Formula; Space group; Method; Result
BaGa2Se4; Cccm; r²SCAN+D4; formation energy from the elements -1.28 eV atom⁻¹
rhombohedral Mg4AuAg2; R-3m, no. 166; r2SCAN; formation energy from the elements -0.27 eV atom⁻¹
tetragonal CrRh4; I4/m, no. 87; rMS-RPBEl; "D(E) averaged from about 0.2 eV below to about 0.2 eV above E_F 0.929 states/eV per atom; spin polarization ratio near the Fermi energy 26.23 %; largest atomic spin magnetic moment 2.525 Bohr magnetons"
InSn2; I4/mmm; r2SCAN; cell volume per atom 27.1 Å³/atom